Crystal & Symmetry & System & Theory & Result \\
\hline
NbW3S3Se5 & Pm, #6 & - & DFT (LDA) & DOS near E_F (about ±0.4 eV) 0.246 states/eV per atom \\
Fe2Ni & I4/mmm, #139 & biaxially strained by -2% in the (001) plane & PW91 & DOS near E_F (about ±0.4 eV) 0.899 states/eV per atom; electron spin polarization in an energy window around E_F -10.08 %; largest single-site spin moment (m_max) 2.420 μ_B \\